Simulation summary

[RPBE//rev-vdW-DF2] N(CH₃)₂ transfer from adsorbed CpAl(N(CH₃)₂)2 to the Al/Ru-terminated RuAl(110) surface to leave adsorbed CpAl(N(CH₃)₂) (remark: an adsorbate's ring lies on the surface, and has nearly left its metal): barrier height from the adsorbed reactant to the transition state = 1.17 eV